Simulation summary

Calculations on the (101) RuNiSi$_4$ surface in P4/mmm, no. 123 (film thickness 12.7 Å) with PBEsol yield a surface energy of 1.2 J/m2.
Calculations on As at the Si position (next to 2 Co and 2 Ni) in CoNi$_2$Si$_6$ in Immm, no. 71 (on 1 of 24 sublattice sites) with PET-OMAD-S (machine-learned potential) yield a substitution energy of 1.1 eV.
Calculations on the (110) ZrSiO$_4$ surface in F$\bar{4}$3m, no. 216 (film thickness 11.7 Å) with HSE06@PBE yield an ionization energy of 6.8 eV.
Calculations on the (001) face of hübnerite (MnWO4) (film thickness 5.0 Å) with PBEsol yield an ionization energy of 5.8 eV.